DFT results

compound; symmetry; method; states at the Fermi level [per eV per atom]
CoFe6Mn; R-3m; r2SCAN meta-GGA; 0.44
Pt6Rh2Co; Fmmm; r2SCAN meta-GGA; 0.96
HfFe4Ga; F-43m; r2SCAN meta-GGA; 0.87
Ir2Ho3Ge3; Cmcm; r2SCAN meta-GGA; 0.37
AlCuSc4; Cm; r2SCAN meta-GGA; 0.59
Ti3ZnGa2; P4/mmm; r2SCAN meta-GGA; 0.45
Cu3Mg2Y; P63/mmc; r2SCAN meta-GGA; 0.50
IrZnGe; P4/nmm; r2SCAN meta-GGA; 0.30
CuFe3Zr2; P63/mmc; r2SCAN meta-GGA; 0.72
Ga4Pt5Y2; Fmmm; r2SCAN meta-GGA; 0.39
ZnPtSc2; Fm-3m; r2SCAN meta-GGA; 0.50
BaAu4In3; P4/mmm; r2SCAN meta-GGA; 0.36